Compound & Symmetry & Case & Functional & Remark & Result \\
\hline
wurtzite gallium nitride & P63mc & manganese dopant on a gallium site, charge +1, spin 3/2, about Cs symmetry, nucleus: Ga with 4 N at 1.93 to 1.95 Å, 3.23 Å from the atom with the most spin, mean of 2 alike & PBEsol on HSE06 geometries & - & C_Q(⁶⁹Ga) 7.26 MHz; integrated spin magnetization in the atom's Voronoi volume 0.017 electrons \\
beta-Ga2O3 & C2/m & Mo on Ga's site, charge 0, spin 3/2, on the Ga site with 6 O at a mean 2.00 Å, about Cs symmetry, nucleus: Ga with 6 O at 1.93 to 2.09 Å, 3.12 Å from the atom with the most spin, mean of 2 alike & HSE06 hybrid DFT & - & C_Q(⁶⁹Ga) 12.0 MHz; quadrupolar asymmetry parameter η_Q 0.23; integrated spin magnetization in the atom's Voronoi volume 0.006 electrons; net s-electron spin within the atom's projector augmented-wave sphere 0.005 electrons; spin-up minus spin-down p occupation in the atom's PAW sphere 0.001 electrons \\
IGZO (InGaZnO4) & P2/m & tungsten dopant on an indium site, Ga and Zn ordered in rows, charge +2, spin 1/2, on the In site with 6 O at a mean 2.19 Å, about Ci symmetry, nucleus: Ga with 5 O at 1.86 to 2.11 Å, 3.64 Å from the atom with the most spin, mean of 2 alike & HSE06 hybrid DFT & sensitive to the k-mesh & C_Q(⁶⁹Ga) 21.8 MHz; quadrupolar asymmetry parameter η_Q 0.05; integrated spin magnetization in the atom's Voronoi volume 0.003 electrons; net s-electron spin within the atom's projector augmented-wave sphere 0.002 electrons; spin-up minus spin-down p occupation in the atom's PAW sphere 0.002 electrons \\